Calculated properties

SiO$_2$ layer on Si(001), Si dangling bond (backed by three Si, a model of the Pb1 centre) with As in place of the Si near the interface, 0.7 Å into the Si from interface 2
functional: HISS
remark: one site in one model; shallow levels aren't counted
stable charge across the gap of Si: 0.00 e

an O vacancy near the interface of HfO2 on Si(001), 3.8 Å into the amorphous HfO2 from interface 1, the upper (001) face of Si against HfO2, at a site bonded to 4 Hf
functional: HISS
remark: one site in one model; shallow levels aren't counted; a lower structure may be missing
stable charge across the gap of Si: 2 e

interstitial oxygen near the interface between Si$_4$O$_5$N$_2$ and Si(001), 0.5 Å into the amorphous Si4O5N2 from interface 2, bonded to 2 Si at charge 0
functional: HISS
remark: one site in one model; shallow levels aren't counted; the defect moves or rebonds away from this site
stable charge across the gap of Si: 0.00 e